CaBi2HfO6 (R3), Sn on Bi's site, site 3a at 0 0 0.71 by DFT-HSE06 → (+1/-1) defect level above the top of the valence band 2.26 eV, (+1/-1) defect level below the bottom of the conduction band 2.03 eV
MgCoBO4 (Pnma, No. 62), Co_i by DFT-HSE06 → (+2/0) defect level above the top of the valence band 2.51 eV, (+2/0) defect level below the bottom of the conduction band 1.89 eV, (0/-1) defect level above the top of the valence band 4.30 eV, (0/-1) defect level below the bottom of the conduction band 0.10 eV